First-principles data

| Crystal | Space group | Case | Theory | Remark | Result | experimental value |
|---|---|---|---|---|---|---|
| GeOsS | P212121, orthorhombic | - | r2SCAN+rVV10 | - | formation enthalpy -0.33 eV per atom | - |
| ordered Mg0.2Cd0.8Se(132) surface | I-4, tetragonal | - | r2SCAN+rVV10 | - | E_surf 0.51 J/m^2 | - |
| CuMg2ScTe4 | I-4, tetragonal | - | HSE | - | calculated energy gap 2.60 eV | - |
| RbBaSbO4 | Pnma | - | r²SCAN | - | V/N 19.4 Å3/atom | - |
| Zr3Tl2C2 | R-3m | - | r2SCAN, with faces that a learned potential relaxed and DFT didn't | - | 5 nm particle formation energy from slabs optimized with a machine learning potential rather than DFT -0.459 eV per atom | - |
| NaPdVO4 | P4122, tetragonal | - | HSE | - | calculated smallest valence-to-conduction band separation at the same k-point 2.46 eV | - |
| Zn2SiS4 | Pnma, orthorhombic | substitutional P impurity at the S site | the study of a defect (r2SCAN, against HSE06's band edges) | - | energy of formation of the defect with the Fermi energy at the gap centre, in the growth limit that favours it 0.95 eV | - |
| YZnAsO | R-3m, rhombohedral | - | r²SCAN | - | formation enthalpy -2.03 eV per atom | - |
| SrBiO3 | P21/c | - | r²SCAN | - | density 7.39 g/cm^3; E_compound − E_competing phases -3 meV per atom; crystal binding energy relative to isolated atoms 4.52 eV per atom | - |
| CaY2C | R-3m, rhombohedral | - | r²SCAN | - | V/N 27.6 Å3/atom | - |
| BaAl2ThO6 | P-1 | - | r²SCAN | - | magnetization M 0.00 μ_B/atom | - |
| corundum-type Mg4Nb2O9 | - | - | HSE | - | calculated energy gap 5.28 eV | - |
| Fe3Ni6H8 | C2/m, monoclinic | - | r²SCAN | - | calculated energy gap 0.00 eV | - |
| KNdTeSe | R3m, rhombohedral | - | r2SCAN+rVV10 | - | formation enthalpy -1.84 eV per atom | - |
| 1T-silicon ditelluride | P-3m1, trigonal | - | r2SCAN+D4 | - | layer exfoliation energy 15.8 meV Å⁻² | - |
| PaV26 | Im-3m | (110) surface | r²SCAN | - | E_surf 2.37 J/m^2 | - |
| CuV2O5 | P1, triclinic | - | r²SCAN | - | density 4.54 g/cm^3; E_compound − E_competing phases -2 meV per atom; crystal binding energy relative to isolated atoms 5.62 eV per atom | - |
| Sc15VRu8OsPt7(10-11) surface | R3m, rhombohedral | - | GGA-PBEsol | - | E_surf 2.14 J/m^2 | - |
| RaSnO3 | Pm-3m, cubic | - | r²SCAN | - | magnetization M 0.00 μ_B/atom | - |
| Pd13S4 | P-42m | - | r²SCAN | - | formation enthalpy -0.16 eV per atom | - |
| Li4Rh4Pd8Ge3Si3(100) surface | C2/m, monoclinic | - | r²SCAN | on (100), C next to Pd, O to Si | r²SCAN barrier height Eb for dissociative chemisorption of gaseous CO2 0.50 eV; energy barrier for CO2 dissociation from the molecularly adsorbed state (r²SCAN) 0.83 eV; r2SCAN saddle-point energy for CO2 dissociation 0.50 eV | - |
| La3BiO | Pm-3m, cubic | - | r2SCAN+rVV10 | - | incompressibility 78 GPa | - |
| Ca3Y2GeS4 | C2/m, monoclinic | - | r²SCAN | - | calculated energy gap 0.00 eV | - |
| lead monosulfide (PbS) | P-1, triclinic | - | HSE | - | calculated energy gap 1.66 eV | PbS (Fm-3m): band gap = 0.4 eV (298 K) |